DFT results

PBEsol predicts that AlSc2N3 (space group C2/m) (C2/m ordering, 39% unlike pairs) has a total energy with respect to the C2/m configuration with 44% unlike-atom pairs of 2.047 meV/atom.
PBE predicts that InSc2N3 (space group C2/m) (C2/m ordering, 50% unlike pairs) has a total energy with respect to the C2/m configuration with 44% unlike-atom pairs of 5.096 meV/atom.